Computed values

Formula; Symmetry; System; Functional; Remark; Result
cubic intermetallic La₂PtPd; No. 225; -; OFR2; -; volume 23.7 Å³/atom
tetragonal ordered YSc₀.₅In₀.₅N₂; No. 99; -; TASK; -; hole mass (harmonic mean over directions) 0.420 m_e
Cr4Ru; I4/m; +1% biaxial strain in the (001) plane; PET-OMAD-S (machine-learned potential); -; "energy relative to the unstrained cell 3.207 meV/atom; mean in-plane stress, positive in tension 4.380 GPa"
hexagonal intermetallic MnIn; No. 191; -; r2SCAN; without LO-TO splitting; top optical phonon 250 cm-1
NaHgSbTe4; I-4; -; GAM; doubtful: it includes the strain energy of another functional's geometry; energy of formation -0.11 eV/atom
cubic intermetallic TiNbAl₄; No. 216; -; r2SCAN; -; bulk modulus 137 GPa
KInC2O6; R-3; +0.8% biaxial strain in the (0001) plane; PBEsol; without LO-TO splitting; top optical phonon 1393 cm-1
rhombohedral Al₅N₂P₂Sb; No. 160; uniaxially strained by +1.5% along [11-20]; LDA; -; theoretical band gap 0.00 eV
4H-elemental silver; No. 194; uniaxial [11-20] strain of +2.4%, laterally clamped; MACE-MPA-0 (machine-learned potential); -; lowest optical phonon at the zone centre (negative if imaginary) 43.52 cm⁻¹
tetragonal Rb₂ZnGeSe₄; No. 121; -2% (100) biaxial strain; PET-MAD-S 1.6 (machine-learned potential); -; volume 27.6 Å³/atom
cubic intermetallic CaLaAg₂; No. 225; -; r2SCAN; -; volume 26.4 Å³/atom
Sr2Lu2Cu2Se3S3; Cm; -; PBEsol; -; mean electron mass 0.59 m_e